Calculated properties

HSE06 predicts that the (110) surface of Co3CuAl4 in P4/mmm (8.0 Å film) has a theoretical bandgap energy of 0.0 eV. HISS predicts that the tetragonal PuOF(100) surface in P4/nmm (5.9 Å slab) (remark: doubtful) has a theoretical bandgap energy of 2.6 eV. HISS gives the tetragonal Cd2SnSiP4(100) surface in I-4 (14.4 Å slab) a theoretical bandgap energy of 1.8 eV. HSE06 predicts that a (100)-oriented film of Ca2MgPt2 (thickness ~9 Å, Sr replacing the outermost Ca atoms) has a theoretical bandgap energy of 0.0 eV. HSE06 gives the tetragonal ScIn2AlN4(100) surface in I-4 (12.0 Å slab) a theoretical bandgap energy of 0.8 eV. PBEsol gives the rhombohedral TaNb2Co9(0001) surface in R-3m (12.3 Å slab) a theoretical bandgap energy of 0.0 eV. HISS predicts that the tetragonal V4WIr5(110) surface in P4/mmm (5.8 Å slab) has a theoretical bandgap energy of 0.0 eV. HSE06 predicts that a (10-11)-oriented film of Fe3SnGe (≈8-Å-thick layer, indices in the ordered crystal's lattice basis) has a theoretical bandgap energy of 0.0 eV. PBEsol+D3(BJ) predicts that the orthorhombic InGa2As2Sb(100) surface in Imm2 (6.3 Å slab) has a theoretical bandgap energy of 0.2 eV. HISS predicts that monoclinic MgHgS2 in Cm has a theoretical bandgap energy of 2.8 eV. LDA gives monoclinic Bi4TeSeS in P21/m a theoretical bandgap energy of 0.0 eV. HSE06 predicts that the orthorhombic Al5NP3As(010) surface in Imm2 (5.7 Å slab) has a theoretical bandgap energy of 0.3 eV. PBEsol predicts that a (100)-oriented film of Ca4Sb2N (~10 Å thick, indexed on the ordered crystal's axes, outermost Ca replaced by Ba) has a theoretical bandgap energy of 0.0 eV. PBEsol gives a (11-20) film of ScCuO2 (about 10 Å thick, with Y for the outermost Sc) a theoretical bandgap energy of 1.9 eV. HSE06 predicts that the monoclinic Au5Ag2(001) surface in C2/c (7.5 Å slab) has a theoretical bandgap energy of 0.0 eV. In experiments on bulk AuAl (monoclinic B31, P21/m), the band gap is 0 eV (metallic, no gap). PBEsol gives the tetragonal AuAl(001) surface in P4/nmm (10.5 Å slab) a theoretical bandgap energy of 0.0 eV. HSE06 gives the tetragonal Pd8Sn(110) surface in I4/mmm (11.7 Å slab) a theoretical bandgap energy of 0.0 eV. r²SCAN+D3(BJ) predicts that monoclinic TaNb2VS10 in Pm has a theoretical bandgap energy of 0.8 eV. TASK gives the (100) surface of Mg3Hf2TiN6 in C2/m (19.8 Å film) a theoretical bandgap energy of 1.6 eV. rev-vdW-DF2 predicts that the (110) surface of MgCdSSe in Pmn21 (10.8 Å film) has a theoretical bandgap energy of 1.9 eV. LDA gives the tetragonal Ti5Fe4Ga(101) surface in P4/mmm (5.7 Å slab) a theoretical bandgap energy of 0.0 eV. r²SCAN+rVV10 gives the (001) surface of FeCo4Ni7 in P-1 (6.0 Å film) a theoretical bandgap energy of 0.0 eV. r2SCAN gives a (110)-oriented film of Ta3Cr (≈9-Å-thick layer) a theoretical bandgap energy of 0.0 eV. HSE06 gives monoclinic Cd2Hg4Zn6Te5Se7 in C2 a theoretical bandgap energy of 1.1 eV.